Calculated properties

monoclinic RuBiAs (P2_1/c) was studied in HSE06 hybrid DFT (remark: doubtful: it includes the strain energy of another functional's geometry), where its energy of formation equals -0.2 eV/atom.

triclinic ordered In0.5Al0.5As0.25Sb0.75 (P1) was studied in r2SCAN meta-GGA, where its energy of formation equals -0.3 eV/atom.

Within vdW-DF3-opt2, SrCa2Au (P4mm) (remark: doubtful: it includes the strain energy of another functional's geometry) is found to have an energy of formation of -0.4 eV/atom.

IrPtGe2 (P21/m) was studied in BEEF-vdW (remark: doubtful: it includes the strain energy of another functional's geometry), where its energy of formation equals -0.4 eV/atom.